DFT results

compound	method	remark	result
glassy (Al2O3)0.351(SiO2)0.541(SrO)0.108	a learned potential	-	density 2.731 g/cm³; number density 74.35 atoms/nm³; mean coordination of the cations 4.384
melt-quenched amorphous Co80Zr15Al5 (at.%)	r²SCAN	a learned potential made the glass	density 8.127 g/cm³; mean coordination 12.4; mean bond length 2.620 Å; formation energy -0.0325 eV/atom
amorphous Hf72Mg28 oxide	r2SCAN with HSE06's shift	a learned potential made the glass	calculated Tauc gap 5.62 eV; refractive index at 633 nm 1.993
glassy Si0.77B0.12Al0.11O0.9N0.65	r2SCAN+rVV10	a learned potential made the glass	density 2.748 g/cm³; Young's modulus 152 GPa; mean coordination of the cations 3.89; mean bond length 1.673 Å; formation energy -2.06 eV/atom
glassy Zr0.9La0.1ON0.64	r2SCAN with HSE06's shift	a learned potential made the glass	calculated Tauc gap 3.09 eV; refractive index at 633 nm 2.490
melt-quenched amorphous Fe67Zr7Si11B15 (at.%)	r²SCAN	a learned potential made the glass	density 6.929 g/cm³; mean coordination 11.9; mean bond length 2.536 Å; formation energy -0.0775 eV/atom
glassy Ge12Sb19Te38Se31 (at.%)	r2SCAN with HSE06's shift	a learned potential made the glass	refractive index at 1550 nm 3.658
amorphous In70Al16Ga14 oxide	r2SCAN+rVV10	a learned potential made the glass	density 6.165 g/cm³; Young's modulus 109 GPa; mean coordination of the cations 5.35; mean bond length 2.082 Å; formation energy -2.03 eV/atom
glassy Si0.86Mg0.14O0.43N0.95	r2SCAN+rVV10	a learned potential made the glass	density 2.895 g/cm³; Young's modulus 190 GPa; mean coordination of the cations 4.10; mean bond length 1.783 Å; formation energy -1.60 eV/atom
glassy TiO2–SiO2–GeO2 (71 mol% TiO2, 21 mol% SiO2, 8 mol% GeO2)	r2SCAN with HSE06's shift	a learned potential made the glass	calculated Tauc gap 4.26 eV; refractive index at 633 nm 2.109
glassy (SiO2)0.72(CaO)0.28	r2SCAN with HSE06's shift	a learned potential made the glass	calculated Tauc gap 6.67 eV; refractive index at 633 nm 1.569
glassy In12Sb48Te40 (at.%)	r2SCAN+rVV10	a learned potential made the glass	density 6.021 g/cm³; Young's modulus 26.5 GPa; mean coordination 3.04; mean bond length 2.912 Å; formation energy -0.0320 eV/atom
glassy (In2O3)0.333(ZnO)0.587(ZrO2)0.08	r2SCAN+rVV10	a learned potential made the glass	density 6.338 g/cm³; Young's modulus 104 GPa; mean coordination of the cations 5.05; mean bond length 2.097 Å; formation energy -1.82 eV/atom
glassy In2O3–ZnO (35.1 mol% In2O3, 64.9 mol% ZnO)	r2SCAN+rVV10	a learned potential made the glass	density 6.387 g/cm³; Young's modulus 101 GPa; mean coordination of the cations 4.95; mean bond length 2.091 Å; formation energy -1.67 eV/atom
glassy (Al2O3)0.57(Ta2O5)0.43	r2SCAN+rVV10	a learned potential made the glass	density 5.803 g/cm³; Young's modulus 116 GPa; mean coordination of the cations 4.98; mean bond length 1.879 Å; formation energy -3.11 eV/atom
glassy Ge46Si22Te32 (at.%)	r2SCAN+rVV10	a learned potential made the glass	density 4.892 g/cm³; Young's modulus 49.8 GPa; mean coordination 3.36; mean bond length 2.532 Å; formation energy 0.113 eV/atom
glassy (In2O3)0.333(HfO2)0.347(ZrO2)0.32	r2SCAN with HSE06's shift	a learned potential made the glass	refractive index at 633 nm 2.108
amorphous N50Si50 at 2.738 g/cm³	r2SCAN+rVV10	a learned potential made the glass	Young's modulus 212 GPa; mean coordination 3.50; mean bond length 1.850 Å; formation energy -0.839 eV/atom; pressure -5.8 GPa
melt-quenched amorphous Co80Y13W7 (at.%)	r²SCAN	a learned potential made the glass	density 8.788 g/cm³; mean coordination 12.2; mean bond length 2.663 Å; formation energy 0.0989 eV/atom
glassy Ge50Te19Se31 (at.%)	r2SCAN with HSE06's shift	a learned potential made the glass	refractive index at 1550 nm 4.156
glassy (CaO)0.479(Al2O3)0.198(SiO2)0.323	r²SCAN	a learned potential made the glass	static dielectric constant 9.84
glassy Sb48Te27Se15S10 (at.%)	r2SCAN with HSE06's shift	a learned potential made the glass; this method failed a lab check: Tauc gap, between like materials	calculated Tauc gap 0.703 eV
glassy (TiO2)0.543(WO3)0.234(SiO2)0.16(Nb2O5)0.064	r2SCAN+rVV10	a learned potential made the glass	density 4.459 g/cm³; Young's modulus 83.0 GPa; mean coordination of the cations 5.14; mean bond length 1.863 Å; formation energy -2.89 eV/atom
amorphous Ga13Si7Se80	a learned potential	-	density 4.035 g/cm³; number density 32.75 atoms/nm³
glassy (SnO2)0.5(ZnO)0.337(Ga2O3)0.163	r2SCAN with HSE06's shift	a learned potential made the glass	refractive index at 633 nm 2.020
glassy Ta2O5–ZnO (62.6 mol% Ta2O5, 37.4 mol% ZnO)	r²SCAN	a learned potential made the glass	static dielectric constant 19.5
glassy Te40As30Ge30	r2SCAN+rVV10	a learned potential made the glass	density 5.226 g/cm³; Young's modulus 25.8 GPa; mean coordination 2.95; mean bond length 2.591 Å; formation energy 0.0756 eV/atom
amorphous Si79N11H10 at 2.235 g/cm³	r²SCAN	a learned potential made the glass	static dielectric constant 14.7
glassy Si49H30N21 (mass density 2.051 g cm⁻³)	r2SCAN+rVV10	a learned potential made the glass	Young's modulus 77.6 GPa; mean bond length 2.034 Å; formation energy -0.283 eV/atom; pressure -0.22 GPa
melt-quenched amorphous Fe69Si20P11 (at.%)	r²SCAN	a learned potential made the glass	density 6.722 g/cm³; mean coordination 12.0; mean bond length 2.555 Å; formation energy -0.135 eV/atom
glassy Si13As27Sb18Te34.4Se7.6 (at.%)	r2SCAN+D3	a learned potential made the glass	formation energy 0.0165 eV/atom
glassy ZnO–SnO2 (63 mol% ZnO, 37 mol% SnO2)	r²SCAN	a learned potential made the glass	static dielectric constant 14.3